First-principles data

We ran HISS on missing O atom with S added, near the boundary of amorphous HfO2 on amorphous In3GaZn2O8 (z = 0.1 Å into amorphous HfO2, with z = 0 at interface 1) (remark: one site in one model; shallow levels aren't counted; includes a wider rearrangement of the stack) and found that its stable charge state at the VBM of amorphous In3GaZn2O8 is 4 e and its stable charge state with the Fermi level at the conduction band minimum of a-In3GaZn2O8 is 0.00 e.
We ran r2SCAN-D4//ωB97X-D3(BJ) on the gas-phase dissociative electron attachment e⁻ + HfCp2Br → HfCpBr⁻ + Cp (remark: not checked against measurements) and found that its thermodynamic energy threshold E_thr at 0 K is 3.79 eV.
We ran r2SCAN meta-GGA on the 12 non-hydroxyl O atoms (those within 4 Å of the defect) at interstitial H (charge -1; as a hydroxyl; nearest metals Ga at 2.5 Å, Zn at 2.7 Å, In at 2.7 Å, Zn at 3.1 Å and In at 3.2 Å) in amorphous In-Ga-Zn oxide (In:Ga:Zn = 4:1:1) (remark: not checked against measurements; a learned potential made the glass; it may ionize in a larger cell; metals trap two of the electrons, and in HSE06 such forms are almost never as stable as charge +1; without the cell's charged background, about 0.2 eV higher per unit of positive charge) and found that its mean O 1s ΔBE (initial state, same atoms, defective minus defect-free) is -0.01 eV.
When the band of the Ru-C stretch of CH bonded to two C and Ru (mixed with the motion of the slab's own bonds; Ru-Si stretch of Si bonded to Ru and four Si; the lower in wavenumber of 2 such; one mode per cell) at the reacting site after the step Si-H* + RuCp2 → Si-Ru(C5H5)* + CpH on Si(100)-(2×1), with one H on each dimer atom (1.2 nm² cell) is calculated with rev-vdW-DF2 (remark: not checked against measurements; the product may have lower forms; less sure, as it couples to atoms that were held), the infrared band strength per cell for out-of-plane polarisation is 0.9 km/mol.
We ran ωB97M-V//ωB97X-D3(BJ) on the addition reaction MoO2Cl2 + SiH2Cl2 → MoO(SiH2ClO)Cl3 in the gas phase and found that its transmission coefficient κ (Eckart tunneling, highest TS, 100 °C) is 1, its transmission coefficient κ (Eckart tunneling, highest TS, 200 °C) is 1, its transmission coefficient κ (Eckart tunneling, highest TS, 300 °C) is 1 and its transmission coefficient κ (Eckart tunneling, highest TS, 400 °C) is 1.
We ran ωB97M-V without VV10//ωB97X-D3(BJ) on gaseous AlH3(AsH3) (name: (arsine)trihydridoaluminium) and found that its electric dipole moment is 3.80 D.
We ran DFT-LDA on Pca2₁ Hf0.5Zr0.5O2 with 12.5% Ce on the cation sites ((111)-oriented film, ε = -2% (biaxial), one Hf14Zr14Ce4O64 special quasirandom structure, monodomain, x1 along the long cell axis, x3 along P referenced to fluorite) (remark: not checked against measurements) and found that its clamped-film piezoelectric coefficient d33,f along the film normal is -3.35 pm/V.
We ran binary-encounter-Bethe (BEB) theory on Hartree-Fock orbitals with an ωB97M-V threshold on gaseous Zr(NMe2)(OH)3 (name: (dimethylamido)trihydroxozirconium) (remark: not checked against measurements; Hartree-Fock's electronic state may differ from DFT's) and found that its total electron ionization cross section at 70 eV is 16.9 Å², its total electron ionization cross section at 100 eV is 16.9 Å², its total electron ionization cross section at 200 eV is 14.0 Å², its total electron ionization cross section at 500 eV is 8.53 Å² and its total electron ionization cross section at 1000 eV is 5.24 Å².
We ran HSE06 (relaxed in HSE06) on interstitial hydrogen in amorphous indium zinc oxide (In:Zn = 5:1) (174-atom supercell, sample 2) (remark: a learned potential made the glass; the activation energy is too high, to judge by measurements) and found that its percolation barrier for migration, referenced to the deepest site, charge +1 is 1.15 eV.
When Pca2₁ ZrO2 with 6.25% Pb on cation sites, compensated by vacancies on 3.12% of O sites (0 GPa, Zr30Pb2O62 quasirandom supercell, single configuration) is calculated with r2SCAN meta-GGA (remark: not checked against measurements), the mean high-frequency relative permittivity is 5.13.
We ran RPBE on the interface between two Si-terminated fluorite CoSi2(111) slabs with 3.3 interfacial Cl atoms per nm² (stack given from the bottom upwards, close-packed rows parallel, two leads in alignment) (remark: the same calculation in r2SCAN missed its lab check; an idealized interface; the parted faces rebuild; a lower structure may exist) and found that its work of separation along the weakest cleavage plane is 0.98 J/m^2.
We ran LAK on r2SCAN geometries on an O atom (bonded to 1 In, 2 Ga and 1 Zn; 3.07 Å from the defect) at interstitial H (charge -1; as H on metal; nearest metals Zn at 1.6 Å, In at 2.3 Å, In at 2.6 Å, Ga at 3.4 Å and In at 3.6 Å) in amorphous oxide with a metal composition of In:Ga:Zn = 2:2:1 (remark: such values missed their lab check; a learned potential made the glass; usually not the lowest form at this charge) and found that its ¹⁷O quadrupolar coupling constant C_Q is 2.98 MHz.